Simulation summary

According to MACE-MPA-0 (machine-learned potential), Ru₂YGeAs (space group I4mm, #107) has a Voigt–Reuss–Hill shear modulus of 60.92 GPa, a Young's modulus (Voigt–Reuss–Hill average) of 159.1 GPa, an elastic stiffness constant C11 of 229.2 GPa, an elastic stiffness constant C12 of 79.90 GPa, an elastic stiffness constant C13 of 100.6 GPa and an elastic stiffness constant C33 of 209.9 GPa.